First-principles data

r2SCAN+U, scaled to measurement run on Mg(ClO4)2·4H2O (C2/m) finished: Mn²⁺ emission energy (r2SCAN+U) = 1.55 eV